Calculated properties

Compound	Space group	Case	Functional	Remark	Result
the reaction BF* + H* → HF* + B* on Pt(111)	-	-	rev-vdW-DF2	the saddle is only one stage's, and another may be higher; DFT didn't follow the whole path	length of the breaking B-F bond in the transition state 1.64 Å; TS F···H distance (bond formation) 1.04 Å; imaginary frequency of the transition state (magnitude, rigid slab) 182 cm-1; net atomic Bader charges summed over the adsorbate in the transition state 0.82 e; ΔE_ZPE‡ for the forward reaction 0.02 eV
AlN	F-43m	Sb on N's site at the intrinsic stacking fault on (111), charge 0, relative to its site in the bulk	r2SCAN (VASP)	not checked against measurements	site energy at 0.3 Å from the fault center toward the anion face (hexagonal stacking) 0.352 eV; site energy at 2.2 Å from the fault center toward the cation face (hexagonal stacking) 0.112 eV; relative energy of the site in a cubic-stacked layer 2.8 Å from the fault centre towards the anion-terminated face 0.107 eV; site energy at 4.7 Å from the fault center toward the cation face (cubic stacking) -0.142 eV; site energy at 12.3 Å from the fault center toward the cation face (cubic stacking) 0.009 eV
zircon-type HfSiO4	-	Ti dopant on a Hf site next to a P dopant on a Si site, charge -1, spin 1, about Cs symmetry, nucleus: Ti with 7 O at 2.13 to 2.46 Å, part of the defect and with the most spin	HSE06	-	Voronoi spin population of the atom 1.743 electrons; s contribution to the site's PAW-sphere spin magnetisation 0.008 electrons; l = 1 component of the spin population in the atom's PAW sphere 0.008 electrons; d contribution to the site's PAW-sphere spin magnetisation 1.666 electrons
nitrogen dangling bond with three Ga neighbours plus an added F atom, near the interface of SiO2 grown on the polar faces of GaN	-	distance from interface 2 1.1 Å, within GaN, (000-1) N-face in contact with SiO2	HSE06	one site in one model; a metastable level; a lower structure may be missing; the passivant doesn't stay bonded at the defect; the defect moves or rebonds away from this site; this method missed its lab check	0/-1 CTL relative to the GaN VBM 2.35 eV; -1/-2 CTL relative to the GaN VBM 2.24 eV